Al4N3P in P-6m2
functional: r²SCAN+D3(BJ)
remark: doubtful
formation energy per atom: -0.26 eV/atom